Simulation summary

At the rev-vdW-DF2 level, an ordered monolayer of C6H6O (R-OH → RO* + H*, R = phenyl, H* on a surface anion) on bare anatase TiO2(101) (5.17 molecules per nm², 2 per cell) (remark: this kind of calculation missed its lab check; such tilts were far too large) shows an average chain tilt angle with respect to the surface normal of 12.5 degrees.
According to rev-vdW-DF2, an ordered monolayer of the carboxylic acid C12H24O2 (R-COOH → RCOO* + H*, R = undecyl, H* on a surface anion) on uncoated rutile-phase SnO₂(110) (surface density 3.11 molecules per nm², 2 in each cell) (remark: this kind of calculation missed its lab check; sensitive to the slab's thickness; such tilts were far too large) has an average chain tilt angle with respect to the surface normal of 56.5 degrees.
At the rev-vdW-DF2 level, an ordered monolayer of the phosphonic acid C8H19O3P (R-PO(OH)2 → RPO3H* + ½ H2, R = octyl) on bare Cu(110) (4.46 molecules per nm², 2 per cell) (remark: this kind of calculation missed its lab check; such tilts were far too large) shows an average chain tilt angle with respect to the surface normal of 42 degrees.
At the rev-vdW-DF2 level, an ordered monolayer of the alcohol C10H5F17O (R-OH → RO* + ½ H2, R = 1H,1H,2H,2H-perfluorodecyl) on bare RuAl(110) (2.28 molecules per nm², 2 per cell) (remark: this kind of calculation missed its lab check; r2SCAN+rVV10's magnetism here may be an artefact; such tilts were far too large) shows an average chain tilt angle with respect to the surface normal of 55.5 degrees.